Simulation summary

| Crystal | System | Functional | Remark | Result |
|---|---|---|---|---|
| initially clean m-HfO2(-111) with substitutional S_O at an areal density of 10.7 nm⁻² | lateral cell area of 1.31 nm² | r2SCAN+rVV10 | a rebuilt layer, which a real surface needn't reach | valence band maximum of the slab's upper half relative to vacuum -6.78 eV; LUMO level of the upper half of the slab relative to vacuum -4.51 eV |
| one Mo atom on defect-free freestanding single-layer InSe | - | rev-vdW-DF2 on r2SCAN+rVV10 geometries | not checked against measurements; the top is a crossing of two electronic states; the highest hop lies on one face, not in the crossing; assumes that the spin changes freely | permeation barrier across the sheet, referenced to the lowest-energy site 2.00 eV |
| gas-phase reaction P(SiMe3)3 → P(SiMe3)2 + SiMe3 | - | r2SCAN-D4//PBE0-D3(BJ) | - | BDE at 298 K 309.3 kJ mol⁻¹ |
| amorphous InGaZnO4 | Zn atom (bonded to 4 O at 1.93 to 2.15 Å), defect-free, quenched sample 2 | r2SCAN with semicore states | such values missed their lab check; a learned potential made the glass; the sign means little, as η is near 1 | ⁶⁷Zn NMR quadrupolar coupling parameter C_Q -25.0 MHz |
| hydroxylated bixbyite-type In2O3(111) (3.4 bridging OH nm⁻²) | band of the bend of OH bonded to three In (the lower in wavenumber of 2 such; 3 modes per cell) at the reacting site before the step O-H* + HfCl4 → O-HfCl3* + HCl, lateral cell size 1.8 nm² | r2SCAN+rVV10 | such values missed their lab check in r2SCAN+rVV10 | lowest harmonic frequency in the band 573 1/cm; upper end of the band's harmonic frequency range 579 1/cm |
| first transition state in the aqueous cleavage of the Al-O bond of Al(OH)2(H2O)-OAl(OH)2(H2O) (a cluster model of Al2O3) by oxalic acid | 3 further explicit waters, etchant at 1 mol/L, a path on which the metal first binds the new group; at this point: Al-O forms and 2 H transfers | B3LYP-D4/C-PCM | - | Al–O distance to the leaving group 1.887 angstrom; imaginary frequency (absolute value) 687 1/cm; internuclear distance of the nascent Al–O bond 2.156 angstrom; angle between the forming bond and the leaving-group bond 174 ° |
| amorphous In-Ga oxide (In:Ga = 1:1) | O atom (bonded to 2 In and 1 Ga; 3.77 Å from the defect) at an O vacancy (charge 0; the missing O was bonded to 1 In and 2 Ga; nearest metals Ga at 1.6 Å, In at 2.2 Å, Ga at 3.1 Å, Ga at 3.7 Å and In at 3.8 Å) | HSE06 on r2SCAN geometries | such values missed their lab check; a learned potential made the glass | ¹⁷O QCC (C_Q) 5.06 MHz |
| parallel-stacked ZrS2 (top)/GaSe (bottom) bilayer in the AbbA CaB configuration | atomic planes listed from the bottom, A/B/C for anions, layers strained to share one in-plane unit cell | DFT-LDA | not checked against measurements | VBM relative to the vacuum level above -5.961 eV; conduction band minimum relative to the top vacuum level -5.500 eV |